First-principles data

1. 2×1-reconstructed Si(001), otherwise H-terminated, reaction GeH3CH3(g) → GeH2CH3* + H* (dissociative adsorption) at neighbouring atoms of two dimers in one row (bare Si and bare Si), 2.36 nm² surface cell: r2SCAN+rVV10 Ge-Si distance at the transition state (a bond that the reaction forms) 3.38 Å, H-Si distance at the transition state (a bond that the reaction forms) 1.70 Å, Ge-H distance at the transition state (a bond that the reaction breaks) 1.72 Å, lower bound on the transition state's imaginary frequency 51 cm-1